DFT results

* Zn<sub>2</sub>STe in P-4m2, #115, +3.6% biaxial strain parallel to (001): DFT (PBE) effective mass of electrons 0.12 m0
* zinc(II) carbonate (ZnCO<sub>3</sub>) in R-3c, #167, constrained to the CdCO<sub>3</sub> lattice: DFT (PBE) effective mass of electrons 0.56 m0
* Al2AsSb in P-4m2, at 3 GPa: r2SCAN meta-GGA effective mass of electrons 0.22 m0
* rock-salt magnesium selenide: DFT-LDA effective mass of electrons 0.28 m0
* NaSbN<sub>2</sub> in R-3m, #166: SCAN effective mass of electrons 0.21 m0
* rosiaite-type lead metaantimonate: r2SCAN meta-GGA effective mass of electrons 0.41 m0
* InAl2BN4 in P-42m: DFT (PBEsol) effective mass of electrons 0.27 m0
* cubic strontium difluoride in Fm-3m, #225: DFT (PBEsol) effective mass of electrons 0.51 m0